crystal, case, functional, remark, initial-state O 1s binding-energy shift (relative to its element's mean in the defect-free film) [eV], initial-state O 1s binding-energy shift (relative to the same atom without the defect) [eV]
amorphous InGaZnO4 (cooled at 270 K/ps), "O atom (bonded to 2 Ga and 1 Zn; 3.17 Å from the defect) at interstitial H (charge -1; as H on metal; nearest metals Ga at 1.7 Å, Ga at 1.8 Å, Ga at 2.5 Å, In at 2.8 Å and Ga at 3.2 Å)", r²SCAN, "not checked against measurements; a learned potential made the glass; usually not the lowest form at this charge; includes a lasting rearrangement of the glass; without the cell's charged background, about 0.2 eV higher per unit of positive charge; with the core hole its sign may differ", -0.64, -0.07